Relaxed structures from a DFT study of CF4 adsorbed on fluorinated rutile TiO2(110), with 5.2 terminal F and 5.2 bridging F per nm²

They can include metastable forms and reference structures, such as a clean host or a free molecule. Learned potentials proposed many of the starting structures, and made any amorphous part.

A slab (CF16H12O72Ti36), relaxed in r2SCAN+rVV10 with the first 54 atoms held:
137
Lattice="10.9719 0 0 3.3121 10.4601 0 0 0 28" pbc="T T F"
H 0.694 0.504 5
H 3.074 2.247 5
H 5.455 3.991 5
H 7.835 5.734 5
H 10.216 7.477 5
H 12.597 9.221 5
H 6.2 1.511 5.433
O 2.484 1.582 5.391
O 4.865 3.325 5.391
H 8.581 3.255 5.433
H 10.962 4.998 5.433
O 7.245 5.068 5.391
H 2.371 6.741 5.433
O 9.626 6.812 5.391
H 4.751 8.485 5.433
O 12.007 8.555 5.391
H 7.132 10.228 5.433
O 3.415 10.299 5.391
O 6.676 0.872 6.001
O 9.057 2.615 6.001
O 11.438 4.358 6.001
O 2.846 6.102 6.001
O 5.227 7.845 6.001
O 7.608 9.588 6.001
Ti 0 0 7.27
Ti 5.486 0 7.27
O 9.032 0.152 7.27
O 4.321 1.591 7.27
Ti 2.381 1.743 7.27
Ti 7.867 1.743 7.27
O 11.413 1.895 7.27
O 6.701 3.335 7.27
Ti 4.761 3.487 7.27
Ti 10.247 3.487 7.27
O 2.821 3.639 7.27
O 9.082 5.078 7.27
Ti 1.656 5.23 7.27
Ti 7.142 5.23 7.27
O 5.202 5.382 7.27
O 11.463 6.821 7.27
Ti 4.037 6.973 7.27
Ti 9.523 6.973 7.27
O 7.583 7.125 7.27
O 2.871 8.565 7.27
Ti 6.417 8.717 7.27
Ti 11.903 8.717 7.27
O 9.963 8.869 7.27
O 5.252 10.308 7.27
O 6.676 0.872 8.538
O 9.057 2.615 8.538
O 11.438 4.358 8.538
O 2.846 6.102 8.538
O 5.227 7.845 8.538
O 7.608 9.588 8.538
O 2.405 1.735 9.28
O 4.786 3.478 9.28
O 7.166 5.222 9.28
O 9.547 6.965 9.28
O 11.928 8.708 9.28
O 3.337 10.452 9.28
O 8.619 0.724 10.53
Ti 6.678 0.852 10.497
O 4.76 0.999 10.544
O 10.999 2.467 10.531
Ti 9.057 2.597 10.499
O 7.141 2.743 10.544
O 2.408 4.21 10.53
Ti 11.439 4.338 10.498
O 9.521 4.485 10.543
O 4.788 5.954 10.53
Ti 2.847 6.082 10.498
O 11.902 6.229 10.544
O 7.169 7.697 10.53
Ti 5.227 7.826 10.498
O 3.31 7.972 10.543
O 9.55 9.441 10.531
Ti 7.608 9.569 10.498
O 5.691 9.716 10.542
Ti 1.156 0.826 10.571
Ti 3.537 2.569 10.575
Ti 5.918 4.313 10.572
Ti 8.297 6.056 10.576
Ti 10.679 7.798 10.572
Ti 13.059 9.543 10.575
O 2.394 1.738 11.822
O 4.774 3.482 11.821
O 7.155 5.226 11.822
O 9.535 6.968 11.822
O 11.916 8.713 11.822
O 3.325 10.455 11.822
O 6.696 0.861 12.52
O 9.072 2.602 12.523
O 11.454 4.345 12.522
O 2.861 6.087 12.52
O 5.242 7.833 12.52
O 7.622 9.576 12.519
Ti 5.453 0.057 13.706
Ti 7.832 1.801 13.716
Ti 10.212 3.543 13.713
Ti 12.592 5.286 13.713
Ti 4.001 7.028 13.71
Ti 6.38 8.773 13.712
O 9.028 0.169 13.808
O 4.357 1.556 13.77
O 11.409 1.912 13.807
O 6.737 3.299 13.774
O 2.817 3.656 13.806
O 9.117 5.042 13.774
O 5.197 5.399 13.804
O 11.498 6.785 13.772
O 7.578 7.143 13.808
O 2.905 8.528 13.772
O 9.959 8.886 13.803
O 5.288 10.271 13.775
Ti 10.944 0.045 13.903
Ti 2.354 1.788 13.903
Ti 4.734 3.53 13.903
Ti 7.114 5.276 13.906
Ti 9.495 7.019 13.904
Ti 11.877 8.761 13.904
F 6.686 0.865 15.019
F 9.069 2.61 15.022
F 11.449 4.353 15.02
F 2.858 6.096 15.019
F 5.234 7.835 15.015
F 7.623 9.586 15.012
F 2.43 1.695 15.654
F 4.805 3.438 15.655
F 7.185 5.183 15.658
F 9.571 6.927 15.655
F 11.948 8.666 15.655
F 3.359 10.409 15.654
F 5.8 9.593 17.232
F 7.135 7.892 17.285
C 6.813 9.034 17.88
F 7.853 9.851 17.861
F 6.458 8.796 19.13

A slab (CF16H12O72Ti36), relaxed in r2SCAN+rVV10 with the first 54 atoms held:
137
Lattice="10.9719 0 0 3.3121 10.4601 0 0 0 28" pbc="T T F"
H 0.694 0.504 5
H 3.074 2.247 5
H 5.455 3.991 5
H 7.835 5.734 5
H 10.216 7.477 5
H 12.597 9.221 5
H 6.2 1.511 5.433
O 2.484 1.582 5.391
O 4.865 3.325 5.391
H 8.581 3.255 5.433
H 10.962 4.998 5.433
O 7.245 5.068 5.391
H 2.371 6.741 5.433
O 9.626 6.812 5.391
H 4.751 8.485 5.433
O 12.007 8.555 5.391
H 7.132 10.228 5.433
O 3.415 10.299 5.391
O 6.676 0.872 6.001
O 9.057 2.615 6.001
O 11.438 4.358 6.001
O 2.846 6.102 6.001
O 5.227 7.845 6.001
O 7.608 9.588 6.001
Ti 0 0 7.27
Ti 5.486 0 7.27
O 9.032 0.152 7.27
O 4.321 1.591 7.27
Ti 2.381 1.743 7.27
Ti 7.867 1.743 7.27
O 11.413 1.895 7.27
O 6.701 3.335 7.27
Ti 4.761 3.487 7.27
Ti 10.247 3.487 7.27
O 2.821 3.639 7.27
O 9.082 5.078 7.27
Ti 1.656 5.23 7.27
Ti 7.142 5.23 7.27
O 5.202 5.382 7.27
O 11.463 6.821 7.27
Ti 4.037 6.973 7.27
Ti 9.523 6.973 7.27
O 7.583 7.125 7.27
O 2.871 8.565 7.27
Ti 6.417 8.717 7.27
Ti 11.903 8.717 7.27
O 9.963 8.869 7.27
O 5.252 10.308 7.27
O 6.676 0.872 8.538
O 9.057 2.615 8.538
O 11.438 4.358 8.538
O 2.846 6.102 8.538
O 5.227 7.845 8.538
O 7.608 9.588 8.538
O 2.406 1.734 9.279
O 4.786 3.477 9.28
O 7.168 5.22 9.28
O 9.548 6.964 9.28
O 11.928 8.706 9.28
O 3.337 10.451 9.279
O 8.619 0.722 10.527
Ti 6.678 0.852 10.499
O 4.761 0.998 10.544
O 11 2.466 10.528
Ti 9.06 2.594 10.499
O 7.141 2.741 10.545
O 2.409 4.209 10.529
Ti 11.44 4.338 10.498
O 9.521 4.484 10.545
O 4.79 5.953 10.527
Ti 2.85 6.081 10.499
O 11.903 6.228 10.545
O 7.17 7.696 10.529
Ti 5.229 7.826 10.498
O 3.311 7.971 10.544
O 9.551 9.439 10.528
Ti 7.611 9.567 10.499
O 5.692 9.714 10.545
Ti 1.158 0.825 10.571
Ti 3.539 2.568 10.572
Ti 5.919 4.312 10.575
Ti 8.298 6.054 10.572
Ti 10.683 7.799 10.569
Ti 13.061 9.543 10.577
O 2.394 1.738 11.82
O 4.774 3.483 11.821
O 7.153 5.228 11.821
O 9.537 6.968 11.821
O 11.915 8.714 11.821
O 3.323 10.456 11.82
O 6.696 0.855 12.521
O 9.075 2.595 12.52
O 11.457 4.341 12.52
O 2.869 6.085 12.52
O 5.245 7.827 12.52
O 7.628 9.571 12.52
Ti 5.451 0.057 13.714
Ti 7.833 1.796 13.713
Ti 10.211 3.543 13.711
Ti 12.593 5.286 13.71
Ti 4.003 7.027 13.714
Ti 6.381 8.773 13.71
O 9.028 0.165 13.811
O 4.359 1.555 13.765
O 11.41 1.909 13.808
O 6.739 3.297 13.771
O 2.819 3.653 13.807
O 9.114 5.034 13.759
O 5.201 5.396 13.811
O 11.506 6.785 13.758
O 7.583 7.142 13.816
O 2.908 8.525 13.77
O 9.958 8.881 13.816
O 5.286 10.269 13.764
Ti 10.946 0.044 13.903
Ti 2.354 1.788 13.899
Ti 4.737 3.53 13.904
Ti 7.117 5.272 13.908
Ti 9.496 7.018 13.889
Ti 11.879 8.758 13.908
F 6.687 0.866 15.02
F 9.069 2.609 15.019
F 11.447 4.355 15.017
F 2.857 6.095 15.019
F 5.24 7.84 15.019
F 7.604 9.598 15.012
F 2.436 1.68 15.65
F 9.609 6.872 15.638
F 4.811 3.429 15.655
F 7.197 5.175 15.658
F 11.956 8.653 15.657
F 3.364 10.403 15.654
F 9.353 9.294 17.188
F 7.621 7.998 17.338
C 8.645 8.519 18.002
F 9.41 7.552 18.47
F 8.185 9.249 19.006

A slab (CF16H12O72Ti36), relaxed in r2SCAN+rVV10 with the first 54 atoms held:
137
Lattice="10.9719 0 0 3.3121 10.4601 0 0 0 28" pbc="T T F"
H 0.694 0.504 5
H 3.074 2.247 5
H 5.455 3.991 5
H 7.835 5.734 5
H 10.216 7.477 5
H 12.597 9.221 5
H 6.2 1.511 5.433
O 2.484 1.582 5.391
O 4.865 3.325 5.391
H 8.581 3.255 5.433
H 10.962 4.998 5.433
O 7.245 5.068 5.391
H 2.371 6.741 5.433
O 9.626 6.812 5.391
H 4.751 8.485 5.433
O 12.007 8.555 5.391
H 7.132 10.228 5.433
O 3.415 10.299 5.391
O 6.676 0.872 6.001
O 9.057 2.615 6.001
O 11.438 4.358 6.001
O 2.846 6.102 6.001
O 5.227 7.845 6.001
O 7.608 9.588 6.001
Ti 0 0 7.27
Ti 5.486 0 7.27
O 9.032 0.152 7.27
O 4.321 1.591 7.27
Ti 2.381 1.743 7.27
Ti 7.867 1.743 7.27
O 11.413 1.895 7.27
O 6.701 3.335 7.27
Ti 4.761 3.487 7.27
Ti 10.247 3.487 7.27
O 2.821 3.639 7.27
O 9.082 5.078 7.27
Ti 1.656 5.23 7.27
Ti 7.142 5.23 7.27
O 5.202 5.382 7.27
O 11.463 6.821 7.27
Ti 4.037 6.973 7.27
Ti 9.523 6.973 7.27
O 7.583 7.125 7.27
O 2.871 8.565 7.27
Ti 6.417 8.717 7.27
Ti 11.903 8.717 7.27
O 9.963 8.869 7.27
O 5.252 10.308 7.27
O 6.676 0.872 8.538
O 9.057 2.615 8.538
O 11.438 4.358 8.538
O 2.846 6.102 8.538
O 5.227 7.845 8.538
O 7.608 9.588 8.538
O 2.405 1.732 9.28
O 4.787 3.477 9.279
O 7.167 5.22 9.28
O 9.548 6.964 9.28
O 11.929 8.707 9.28
O 3.337 10.451 9.28
O 8.619 0.722 10.529
Ti 6.677 0.853 10.498
O 4.76 0.998 10.545
O 11 2.466 10.529
Ti 9.061 2.591 10.499
O 7.141 2.741 10.545
O 2.408 4.209 10.527
Ti 11.439 4.339 10.498
O 9.522 4.485 10.545
O 4.789 5.952 10.529
Ti 2.848 6.081 10.499
O 11.902 6.228 10.545
O 7.17 7.696 10.529
Ti 5.229 7.824 10.499
O 3.311 7.971 10.545
O 9.551 9.44 10.527
Ti 7.611 9.567 10.499
O 5.692 9.715 10.545
Ti 1.16 0.825 10.569
Ti 3.537 2.569 10.578
Ti 5.918 4.31 10.571
Ti 8.3 6.054 10.572
Ti 10.679 7.799 10.575
Ti 13.059 9.539 10.572
O 2.392 1.742 11.822
O 4.772 3.482 11.821
O 7.155 5.225 11.82
O 9.535 6.97 11.821
O 11.914 8.715 11.821
O 3.326 10.454 11.822
O 6.694 0.854 12.521
O 9.077 2.597 12.52
O 11.458 4.341 12.521
O 2.864 6.081 12.521
O 5.246 7.828 12.52
O 7.63 9.571 12.521
Ti 5.453 0.053 13.713
Ti 7.83 1.8 13.712
Ti 10.212 3.544 13.712
Ti 12.595 5.283 13.714
Ti 4 7.03 13.71
Ti 6.382 8.773 13.711
O 9.032 0.169 13.817
O 4.356 1.552 13.772
O 11.407 1.907 13.816
O 6.735 3.295 13.764
O 2.818 3.652 13.812
O 9.12 5.042 13.764
O 5.199 5.396 13.808
O 11.5 6.783 13.772
O 7.58 7.14 13.808
O 2.903 8.52 13.758
O 9.962 8.884 13.811
O 5.296 10.272 13.758
Ti 10.946 0.044 13.888
Ti 2.356 1.785 13.909
Ti 4.736 3.53 13.904
Ti 7.115 5.275 13.899
Ti 9.497 7.016 13.904
Ti 11.879 8.758 13.908
F 6.688 0.867 15.02
F 9.055 2.628 15.012
F 11.447 4.352 15.02
F 2.859 6.096 15.019
F 5.236 7.842 15.017
F 7.619 9.581 15.019
F 7.197 5.166 15.65
F 3.399 10.353 15.637
F 2.428 1.681 15.659
F 4.813 3.43 15.655
F 9.572 6.915 15.655
F 11.959 8.66 15.658
F 8.942 0.943 17.251
F 10.692 2.223 17.259
C 9.925 1.431 17.998
F 10.648 0.44 18.482
F 9.407 2.133 18.993

A slab (CF16H12O72Ti36), relaxed in r2SCAN+rVV10 with the first 54 atoms held:
137
Lattice="10.9719 0 0 3.3121 10.4601 0 0 0 28" pbc="T T F"
H 0.694 0.504 5
H 3.074 2.247 5
H 5.455 3.991 5
H 7.835 5.734 5
H 10.216 7.477 5
H 12.597 9.221 5
H 6.2 1.511 5.433
O 2.484 1.582 5.391
O 4.865 3.325 5.391
H 8.581 3.255 5.433
H 10.962 4.998 5.433
O 7.245 5.068 5.391
H 2.371 6.741 5.433
O 9.626 6.812 5.391
H 4.751 8.485 5.433
O 12.007 8.555 5.391
H 7.132 10.228 5.433
O 3.415 10.299 5.391
O 6.676 0.872 6.001
O 9.057 2.615 6.001
O 11.438 4.358 6.001
O 2.846 6.102 6.001
O 5.227 7.845 6.001
O 7.608 9.588 6.001
Ti 0 0 7.27
Ti 5.486 0 7.27
O 9.032 0.152 7.27
O 4.321 1.591 7.27
Ti 2.381 1.743 7.27
Ti 7.867 1.743 7.27
O 11.413 1.895 7.27
O 6.701 3.335 7.27
Ti 4.761 3.487 7.27
Ti 10.247 3.487 7.27
O 2.821 3.639 7.27
O 9.082 5.078 7.27
Ti 1.656 5.23 7.27
Ti 7.142 5.23 7.27
O 5.202 5.382 7.27
O 11.463 6.821 7.27
Ti 4.037 6.973 7.27
Ti 9.523 6.973 7.27
O 7.583 7.125 7.27
O 2.871 8.565 7.27
Ti 6.417 8.717 7.27
Ti 11.903 8.717 7.27
O 9.963 8.869 7.27
O 5.252 10.308 7.27
O 6.676 0.872 8.538
O 9.057 2.615 8.538
O 11.438 4.358 8.538
O 2.846 6.102 8.538
O 5.227 7.845 8.538
O 7.608 9.588 8.538
O 2.405 1.733 9.28
O 4.786 3.478 9.28
O 7.167 5.221 9.28
O 9.548 6.964 9.28
O 11.929 8.707 9.28
O 3.337 10.451 9.28
O 8.619 0.723 10.529
Ti 6.678 0.852 10.498
O 4.76 0.998 10.545
O 11 2.466 10.529
Ti 9.06 2.594 10.499
O 7.141 2.741 10.544
O 2.408 4.21 10.528
Ti 11.44 4.339 10.497
O 9.522 4.485 10.545
O 4.789 5.953 10.53
Ti 2.849 6.082 10.499
O 11.902 6.228 10.545
O 7.17 7.696 10.529
Ti 5.229 7.825 10.498
O 3.311 7.971 10.545
O 9.55 9.44 10.528
Ti 7.611 9.567 10.499
O 5.692 9.715 10.545
Ti 1.158 0.825 10.572
Ti 3.537 2.568 10.575
Ti 5.918 4.311 10.572
Ti 8.3 6.054 10.573
Ti 10.68 7.798 10.573
Ti 13.06 9.541 10.574
O 2.392 1.741 11.822
O 4.773 3.482 11.821
O 7.155 5.225 11.821
O 9.535 6.97 11.822
O 11.915 8.714 11.822
O 3.326 10.454 11.822
O 6.694 0.854 12.521
O 9.075 2.598 12.519
O 11.459 4.343 12.52
O 2.864 6.084 12.522
O 5.245 7.829 12.521
O 7.628 9.572 12.521
Ti 5.451 0.054 13.714
Ti 7.829 1.798 13.71
Ti 10.213 3.544 13.707
Ti 12.594 5.285 13.716
Ti 4.002 7.029 13.711
Ti 6.382 8.773 13.712
O 9.031 0.169 13.816
O 4.356 1.553 13.771
O 11.407 1.909 13.812
O 6.736 3.296 13.766
O 2.818 3.654 13.81
O 9.12 5.042 13.765
O 5.2 5.397 13.809
O 11.5 6.784 13.772
O 7.579 7.14 13.809
O 2.905 8.523 13.764
O 9.961 8.884 13.811
O 5.293 10.272 13.763
Ti 10.946 0.044 13.899
Ti 2.355 1.787 13.906
Ti 4.736 3.53 13.903
Ti 7.116 5.274 13.903
Ti 9.496 7.017 13.903
Ti 11.878 8.76 13.907
F 6.686 0.869 15.019
F 9.061 2.623 15.01
F 11.447 4.351 15.019
F 2.858 6.096 15.021
F 5.237 7.842 15.019
F 7.619 9.582 15.02
F 3.39 10.373 15.647
F 2.426 1.688 15.657
F 4.813 3.43 15.654
F 7.197 5.167 15.653
F 9.572 6.915 15.654
F 11.955 8.66 15.657
F 8.794 0.866 17.204
F 10.484 2.208 17.403
F 8.482 2.918 17.811
C 9.298 1.879 17.897
F 9.432 1.522 19.162
